DFT results

* tetragonal ZrO2(100) with a cubic Lu2O3(110) overlayer: r²SCAN+rVV10 with HSE06 band edges VBO (Lu2O3 relative to ZrO2) 0.11 eV, CBO (Lu2O3 relative to ZrO2) 0.14 eV
* cubic ZrW2(111) on an orthorhombic PdF4(100) substrate: r²SCAN+rVV10 shortest distance across the interface 1.89 Å
* rhombohedral Ni3Se2(01-12) on a monoclinic TiS3(001) substrate: r²SCAN+rVV10 (remark: this method failed a lab check: work of separation) W_sep 0.25 J m-2
* cubic BN(100) on a tetragonal Zr3GeO8(001) substrate: r²SCAN+rVV10 W_sep 4.70 J m-2, shortest distance across the interface 1.55 Å, interface dipole potential 3.58 eV
* cubic SnTe(100) on a hexagonal AlN(10-10) substrate: r²SCAN+rVV10 W_sep 1.02 J m-2, shortest distance across the interface 2.24 Å, interface dipole potential 0.02 eV
* InGaAs (In fraction 0.8125)/AlAsSb (Sb fraction 0.6875) heterostructure, (001) orientation, at the in-plane lattice constant of InAs: HSE06 + spin-orbit coupling CBO (AlAs0.3125Sb0.6875 relative to In0.8125Ga0.1875As) 1.170 eV, VBO (In0.8125Ga0.1875As relative to AlAs0.3125Sb0.6875) -0.031 eV, theoretical energy gap of In0.8125Ga0.1875As 0.262 eV, theoretical energy gap of AlAs0.3125Sb0.6875 1.401 eV
* monolayer HfSe2 on Pt3Sn(111): r²SCAN+rVV10 unrelaxed work of adhesion 0.839 J m-2, height of the monolayer above the substrate surface 2.612 Å, contact work function 5.254 eV, vacuum-level shift ΔE_vac upon sheet adsorption -0.354 eV
* MoP on c-BN(110): r²SCAN specific interface energy γ_i 4.47 J m-2
* I41/amd YSi2(001) on F-43m CdSe(100): r²SCAN+rVV10 with HSE06 band edges (remark: this method failed a lab check: a barrier's change between two metals on one substrate) electron Schottky barrier 0.15 eV, hole Schottky barrier 1.24 eV
* monoclinic ZrSe3(001) with an orthorhombic BaCO3(101) overlayer: r²SCAN+rVV10 with HSE06 band edges VBO (BaCO3 relative to ZrSe3) -0.63 eV, CBO (BaCO3 relative to ZrSe3) 4.69 eV
* P-4m2 HgCdTe2(001) [zincblende (100)] on Imm2 SrSi6N8(100): r²SCAN+rVV10 with HSE06 band edges VBO (HgCdTe2 relative to SrSi6N8) 1.30 eV, CBO (HgCdTe2 relative to SrSi6N8) -2.70 eV
* tetragonal FePt(100) on top of hexagonal CuAlO2(10-10): r²SCAN+rVV10 with HSE06 band edges (remark: this method failed a lab check: a barrier's change between two metals on one substrate) electron Schottky barrier 1.72 eV, hole Schottky barrier 1.78 eV